Simulation summary

melt-quenched amorphous InGaZnO₄ (quench rate 3 K/ps), O atom (neighbours Ga at 1.96 Å (which has 5 O), Zn at 2.00 Å (4 O), In at 2.08 Å (4 O); 2.62 Å from the defect) at an O vacancy holding one H (charge +1; as H on metal; the missing O was bonded to 1 Ga and 2 Zn; nearest metals Ga at 1.5 Å, Zn at 2.0 Å, Zn at 2.6 Å, Ga at 2.9 Å and Ga at 2.9 Å) | HSE06 on r2SCAN geometries (remark: such values missed their lab check; a learned potential made the glass; includes a lasting rearrangement of the glass; the sign means little, as η is near 1) | C_Q (e²qQ/h) of ¹⁷O: 4.63 MHz | quadrupolar asymmetry: 0.95